| compound | space group | method | average band spin splitting at the Fermi energy calculated with r2SCAN [meV] |
|---|---|---|---|
| Sr2PtInGaAs3 | P3m1 | r2SCAN with spin-orbit coupling | 150 |
| hexagonal Pt3InAs | P-6m2 | r2SCAN with spin-orbit coupling | 116 |
| rhombohedral Ta4C3S2 | R3m | r2SCAN with spin-orbit coupling | 50 |
| Sr2PtIn2As3 | P-6m2 | r2SCAN with spin-orbit coupling | 141 |
| hexagonal InTa2AsSe2 | P-6m2 | r2SCAN with spin-orbit coupling | 108 |
| hexagonal Rh3AlBi2 | P-62m | r2SCAN with spin-orbit coupling | 63 |
| IrInAs | F-43m | r2SCAN with spin-orbit coupling | 243 |